{"formula": "Cr2S3", "sg": "R-3c", "xc": "PBEsol", "density [g/cm³]": 4.304, "mean distance to the nearest neighbour [Å]": 2.336, "lattice constant a [Å]": 5.928, "lattice constant c [Å]": 15.23, "mean distance from the Cr site to its 6 nearest neighbours [Å]": 2.341, "observed": "Cr2S3 (trigonal): density = 3.6 g/cm³ (powder, pyknometric)"}
{"formula": "CsVCl6", "sg": "F-43m", "xc": "r2SCAN", "lattice constant a [Å]": 10.16, "density [g/cm³]": 2.514, "mean distance to the nearest neighbour [Å]": 2.433}